Calculated properties

## SiH adsorbed on Si-terminated Mo5Si3(110)
RPBE//rev-vdW-DF2 results
remark: the same calculation in rev-vdW-DF2 missed its lab check
formation energy w.r.t. SiH$_4$(g) + H$_2$(g): -0.20 eV

## MnP-type NiSi(010) with one surface Ni vacancy per cell, 114 Å² surface supercell
r2SCAN + Boltzmann transport results
remark: this method missed its lab check on pure metals
1 − p, with p the Fuchs specularity parameter (0 for specular reflection): 0.589
Δρ·d per surface, thick-film limit, averaged over current directions: 12.78 μΩ cm nm
(ρ$_{film}$ − ρ$_0$)·t/2 for a thick film with two identical surfaces, j ∥ [100]: 9.09 μΩ cm nm
(ρ$_{film}$ − ρ$_0$)·t/2 for a thick film with two identical surfaces, j ∥ [001]: 16.45 μΩ cm nm
diffuse electron scattering cross section per defect: 22.3 Å²
added resistivity × thickness versus the clean surface, scaled to one defect per nm²: 4.85 μΩ cm nm

## bimolecular gas-phase insertion step SiCl$_2$ + SiF$_4$ → SiCl$_2$FSiF$_3$
ωB97X-D3(BJ) results
entropy of reaction at 298 K and 1 bar: -146.0 J/(mol K)
ΔZPVE from reactants to products: 5.0 kJ/mol

## gas-phase dissociation Si(OH)(OEt) → Si(OEt) + OH
ωB97M-V//ωB97X-D3(BJ) results
remark: not checked against measurements
BDE(0 K): 5.38 eV

## m-HfO$_2$, C substituting for O, charge -2, on the O site with 4 Hf at 2.14 to 2.25 Å, atom: O with 3 Hf at 1.99 to 2.17 Å, 2.6 Å from the defect
DFT (r2SCAN) results
O Bader charge q (ground state): -1.29 e
defect-induced change in the Bader charge on oxygen: 0.00 e

## Li and Hf co-doped wurtzite AlN (8.33% and 16.7% of cation sites, respectively), fully relaxed Al$_{36}$Hf$_8$Li$_4$N$_{48}$ supercell, one special quasi-random structure
DFT (PBEsol) results
static dielectric constant perpendicular to c at fixed strain: 9.74
clamped static relative permittivity along the c axis: 12.60

## (001)-oriented SrRuO$_3$/P4mm-PbTiO$_3$/SrRuO$_3$ heterostructure with SrO-terminated electrodes under short-circuit boundary conditions, 17 cation planes thick, ending in TiO2, cubic perovskite SrRuO3 strained to fit the film, abrupt single-domain model, with Sn in place of all the outermost cations at its top interface, at the bottom electrode
r2SCAN+rVV10 results
remark: this method missed its lab check; sensitive to spin; a band edge is near the Fermi level in r2SCAN+rVV10, so carriers may spill into the film; carriers spilled into the film in r2SCAN+rVV10, so barriers and fields reflect a pinned band edge, not the interface; includes any change in the interface's bonding
Φ$_n$(P away from electrode) − Φ$_n$(P toward electrode): 1.54 eV
n-type SBH difference between polarization states (away from minus toward the electrode, scaled to large film thickness): 3.20 eV
effective screening length of the electrodes: 0.154 Å

## Pt(111) surface, no adsorbates or surface termination groups, reaction Cl* + SiMe3* → SiMe3Cl (ligand's removal by a reducing agent's fragment; following SiMe3Cl → SiMe3* + Cl*; the grafted Si is bonded to one Pt of the surface), cell cross-section 1.07 nm² parallel to the surface
r2SCAN+rVV10 results
remark: its electronic state is in doubt
q$_{Bader}$ of the reacting Si atom at the TS: 2.66 e
q$_{Bader}$ of the reacting Cl atom at the TS: -0.48 e

## a-InGaZnO (In:Ga:Zn = 3:1:2), O atom (neighbours Zn at 2.01 Å (which has 5 O), In at 2.06 Å (4 O), In at 2.10 Å (6 O); 2.47 Å from the defect) at an O vacancy holding one H (charge +1; as H on metal; the missing O was bonded to 3 In and 1 Zn; nearest metals Zn at 1.8 Å, In at 2.1 Å, In at 2.5 Å, In at 2.6 Å and Zn at 3.6 Å)
HSE06 ΔSCF on r2SCAN geometries results
remark: not checked against measurements; a learned potential made the glass; without the cell's charged background, about 0.2 eV higher per unit of positive charge
O 1s core-level binding energy shift relative to the O average in the defect-free film: -0.53 eV

## the gas-phase dissociative ionization e⁻ + VOCl2 → VOCl + Cl⁺ + 2 e⁻
PBE0-D3(BJ)//ωB97X-D3(BJ) results
remark: not checked against measurements
thermodynamic threshold (T = 0 K): 16.98 eV

## orthorhombic ScSi (No. 63), C interstitial defect
DFT (r2SCAN) results
defect relaxation volume (192-site supercell): 4.9 Å3
minimum interatomic distance between the defect atom and Si: 2.02 Å
Bader charge of the C defect atom: -2.25 e

## surface-fluorinated bixbyite In$_2$O$_3$(111) (F coverage: 3.4 atoms/nm²), ligand transfer F* + SiCl2(CH3)2 → Cl* + SiFCl(CH3)2, which hands Cl to a top In atom (originally bonded to 3 O and 3 F), simulation cell with a 1.78 nm² cross-section parallel to the surface
transition-state theory on ωB97M-V//r2SCAN+rVV10 results
remark: r2SCAN+rVV10 missed its lab check on barriers
log10 r (r in s⁻¹ per free site) from the gas phase at 1 Torr, 150 °C: -4.1
log10 r (r in s⁻¹ per free site) from the gas phase at 1 Torr, 250 °C: -3.3
log10 r (r in s⁻¹ per free site) from the gas phase at 1 Torr, 350 °C: -2.7
log10 of the surface reaction rate constant in s⁻¹ at 150 °C, from the adsorbed state: 2.2
log10 of the surface reaction rate constant in s⁻¹ at 250 °C, from the adsorbed state: 4.0
log10 of the surface reaction rate constant in s⁻¹ at 350 °C, from the adsorbed state: 5.2